Simulation summary

Crystal & Space group & Functional & Volume [A^3/atom] \\
\hline
RhNiCu$_{2}$Al$_{4}$ & Imm2 & DFT-PBEsol & 13 \\